The (010) surface of MnP2O7 (space group P21/c) (ending in O over O) was studied in r2SCAN+U, where its γ_surf equals 1.24 J/m2.
A zirconium atom occupying a lanthanum lattice site in La4Al2O9 (space group P21/c, No. 14) (site 4e at 0.47 0.58 0.19) was studied in r2SCAN with HSE06 band edges, where its PL FWHM (300 K, hole capture, initial charge 0) equals 0.71 eV.
Within HSE06, Cu2ZnSnSeS3 (11-1) (space group P1, No. 1) (terminated by SnS2 over Cu, from the bulk band edges) is found to have an ionization energy of 5.44 eV.
The arsenic–carbon complex (As_Si–C_O) in α-quartz silicon(IV) oxide was studied in r2SCAN (remark: As_Si–C_O can rearrange into a lower defect), where its acceptor ionization energy (0/-1) equals 4.32 eV.
Within r2SCAN+U, a randomly mixed alloy of Zn0.75Fe0.25Ta2O6 (space group P42/mnm, No. 136) is found to have a ⟨dNN(Fe–O)⟩ of 2.14 Å and a ⟨dNN(Zn–O)⟩ of 2.11 Å.
Within r2SCAN, the neutral palladium vacancy in Pd6Pt3Sn (space group P21/m, No. 11) (site 2e at 0.36 0.25 0.8, Pd-rich) (remark: ends as Sn on Pd's site beside a vacancy of Sn) is found to have a formation energy without structural relaxation of 1.36 eV and a ΔM_net of 0.0 Bohr magnetons.
Within r2SCAN, half-Heusler TbNiSb (100) (terminated by TbSb over Ni) is found to have an E_vac − EF of 3.07 eV.
Within r2SCAN with HSE06 band edges, the silicon vacancy in Ge7Si9 (space group Pm, No. 6) (site 1a at 0.13 0 0.12) is found to have a PL FWHM (300 K, hole capture, initial charge -2) of 0.20 eV.
Y4CS2 (010) (space group Cmmm, No. 65) (terminated by Y over 2 S) was studied in r2SCAN, where its E_vac − EF equals 2.72 eV.
Co2P3O10 (10-1) (space group P-1, No. 2) (terminated by O over O, P, O and Co) was studied in r2SCAN+U, where its depth of empty surface states below the conduction band minimum equals 0.13 eV and its half the trace of the surface stress tensor (tensile positive) equals -0.4 N/m.
TmCr4Al8 (110) (space group I4/mmm, No. 139) (terminated by half a layer of Cr over 2 Al) was studied in r2SCAN, where its half the trace of the surface stress tensor (tensile positive) equals 1.4 N/m.
The yttrium–yttrium complex (Y_Ca–Y_Ca) in calcium difluoride (space group Fm-3m, No. 225) was studied in HSE06 (remark: the host may rearrange around Y_Ca–Y_Ca(-2)), where its magnetic moment (q = -2) equals 2 Bohr magnetons.
Within r2SCAN, HfTiPd2Cu2In2 (101) (space group P-4m2, No. 115) (terminated by half a layer of Cu over HfTi and, on the other side, terminated by half a layer of Cu over 2 In) is found to have an averaged surface energy E_surf of 1.68 J/m2 and an average isotropic surface stress (positive = tensile) of 1.8 N/m.
A dilute Ag solute in Ti3SiN (space group Cmcm) was studied in r2SCAN (remark: it replaces Si; with a chemical potential of -2.0 eV for the replaced atom), where its solution energy E_sol (elemental solute reference) equals 0.61 eV.
Ba3Bi4O12 (space group Im-3m, No. 229) was studied in r2SCAN, where its minimum bismuth–oxygen bond distance d_min equals 2.14 Å and its minimum barium–oxygen bond distance d_min equals 2.89 Å.
The (102) surface of MgZnO2 (space group I-42d) (ending in MgZnO2 over MgZnO2) was studied in r2SCAN, where its energy of occupied surface states above the valence band maximum equals 0.25 eV and its half the trace of the surface stress tensor (tensile positive) equals -0.8 N/m.